First-principles data

## amorphous In-Zn-O with In:Zn = 1:2, O atom (bonded to 4 Zn at 1.91 to 1.97 Å), defect-free, melt-quenched sample 3
r2SCAN meta-GGA results
remark: such values missed their lab check; a learned potential made the glass
¹⁷O C_Q: -1.76 MHz
electric-field-gradient (EFG) asymmetry η: 0.74

## (2×1)-reconstructed Ge(100) surface with each dimer atom capped by a single H, band of the Ge-Si stretch of Si bonded to three C and Ge (one mode per cell) at the reacting site after the step Ge-H* + SiMe3(NMe2) → Ge-SiMe3* + HNMe2, cell area 1.3 nm²
rev-vdW-DF2 results
remark: not checked against measurements; the product may have lower forms
IR intensity per cell with the field normal to the surface: 2.9 km/mol

## hydroxylated bixbyite Y2O3(111) surface with a bridging OH density of 3.1 nm⁻², reaction O-H* + SiH3(NiPr2) → O-SiH3* + HNiPr2 (first ligand exchange), 1.94 nm² surface cell
HSE06-D3(BJ)//r2SCAN+rVV10 results
remark: not checked against measurements
energy of adsorption before reaction, with negative values for bound states: -1.60 eV
ΔE_rxn from the separated reactants to the separated products: -0.31 eV
ΔE_rxn from the separated reactants to the separated products, at the most favourable site found: -1.11 eV
reaction energy to the adsorbed product state, referenced to the separated reactants, before desorption: -1.25 eV
product desorption energy: 0.94 eV

## aluminium nitride, Y substitutional on Al next to a vacancy on the N sublattice, charge +1, atom: Y with 4 N at 2.15 to 2.85 Å, part of the defect
HSE06 ΔSCF on r2SCAN geometries results
remark: such values missed their lab check, which had only other elements
Y 3d core-level binding energy shift relative to substitutional Y on the Al site in charge state 0: 0.90 eV

## gas-phase reaction Si(CH3)(NH2)3 + NH3 → Si(NH2)4 + CH4
PBE0-D3(BJ)//ωB97X-D3(BJ) results
remark: the same calculation in ωB97M-V missed its lab check on activation energies
enthalpy barrier at 298 K with respect to the free reactants on the singlet potential energy surface: 165.8 kJ mol⁻¹

## Ir(CH2CHCH2)2* → Ir(CH2CHCH2)* + CH2CHCH2* on Ir(100)
r2SCAN+rVV10//rev-vdW-DF2 results
remark: this method puts whole depositions too far uphill
reaction energy for separately adsorbed reactants and products: -0.26 eV

## α-cristobalite SiO2(101) slab bearing 4.9 single silanols (≡Si-OH) per square nanometer of surface, band of the rock of CH3 bonded to Si (mixed with the antisymmetric Si-C stretch of CH3 bonded to Si; the 4th highest in wavenumber of 4 such; one mode per cell) at the reacting site after the step O-H* + SiMe3Cl → O-SiMe2Cl* + CH4, cell area 1.6 nm²
DFT (PBEsol) results
remark: not checked against measurements; the product may have lower forms; rough, from few k-points
infrared band strength per cell, summed over the two in-plane axes: 32 km/mol

## amorphous Ga-Zn-O with Ga:Zn = 5:1, Ga atom (bonded to 6 O at 1.89 to 2.19 Å) (the lower in coupling of 2 such), defect-free, melt-quenched sample 6
r2SCAN meta-GGA results
remark: such values missed their lab check; a learned potential made the glass
⁷¹Ga C_Q: -19.4 MHz
electric-field-gradient (EFG) asymmetry η: 0.77

## SiO2/Si0.75Ge0.25(110) strained to Si, Si atom (bonded to 3 O at 1.62 to 1.64 Å and 1 Si at 2.41 Å; 1.3 Å from the defect's centre; 2.6 Å into the amorphous SiO2 from the interface) at an O vacancy (charge 0; 3.4 Å into the amorphous SiO2 from the interface) in a stack
HSE06 hybrid DFT results
remark: one small model of the interface
q_IAO(Si) in the ground state: 1.38 e

## gas-phase protolysis Pt(CH3)(NH2)2Cp + NH3 → Pt(NH2)3Cp + CH4
transition-state theory with Eckart tunneling on PBE0-D3(BJ)//ωB97X-D3(BJ) results
remark: the same calculation in ωB97M-V missed its lab check on rates
log10 of the bimolecular rate constant in cm³/(molecule·s) at 100 °C (high-pressure limit): -35.6
log10 of the bimolecular rate constant in cm³/(molecule·s) at 200 °C (high-pressure limit): -31.1
log10 of the bimolecular rate constant in cm³/(molecule·s) at 300 °C (high-pressure limit): -28.1
log10 of the bimolecular rate constant in cm³/(molecule·s) at 400 °C (high-pressure limit): -25.9

## interstitial lanthanum impurity in amorphous hydrogenated silicon-rich nitride (SiN:H, 13% H), cell average, taking the minimum-energy configuration from each cell
PBEsol on r2SCAN geometries results
remark: not checked against measurements; the glass is a bond-switching model
trap level E_t − E_v (3+/1+): 0.17 eV

## HfO2 [Pca21], Mg on Hf's site next to Si on Hf's site, charge -3, spin 1/2, about C1 symmetry, nucleus: Mg with 6 O at 2.11 to 2.27 Å, part of the defect, 3.19 Å from the atom with the most spin
HSE06 hybrid DFT results
remark: the electron may be partly the host's own
atomic spin population (Voronoi partitioning): 0.003 electrons
local s-channel spin population (PAW-sphere projection): 0.001 electrons
atomic p spin population ρ_p (PAW sphere): 0.001 electrons